First-principles data

## V_O with added N near the a-Al<sub>2</sub>O<sub>3</sub>/a-InGa<sub>3</sub>Zn<sub>2</sub>O<sub>8</sub> interface, distance from interface 1 into the amorphous InGa<sub>3</sub>Zn<sub>2</sub>O<sub>8</sub>: 1.1 Å
DFT-r2SCAN results
remark: one site in one model; the glass itself may hold the carrier; includes a wider rearrangement of the stack; the same calculation in HSE06 missed its lab check
transition level above valence band of amorphous InGa3Zn2O8 (+3/+2): 1.09 eV

## interstitial-type O defect near the boundary of non-crystalline HfO<sub>2</sub> on non-crystalline InGa<sub>3</sub>Zn<sub>2</sub>O<sub>8</sub>, d = 1.0 Å from interface 2 (a-InGa<sub>3</sub>Zn<sub>2</sub>O<sub>8</sub> side), Hf_1In_1O_2 neighbour shell at q = +2, Hf_2In_1 at q = -2
DFT-r2SCAN results
remark: one site in one model; the glass itself may hold the carrier; the same calculation in HSE06 missed its lab check
transition level above valence band of amorphous InGa3Zn2O8 (+1/0): 0.19 eV